Q: What does DFT (PBEsol) give for ZnCuBa4 (#123)?
A: The cell volume per atom is 39 Å³/atom.